| crystal | symmetry | method | remark | V5Ag–V5Cu mixing energy (Cmmm endmembers as reference) [meV per atom] |
|---|---|---|---|---|
| AgCuV10 | C2/m | PET-MAD-S 1.6 (machine-learned potential) | doubtful: the cell and its end members may not have kept one structure | 11.06 |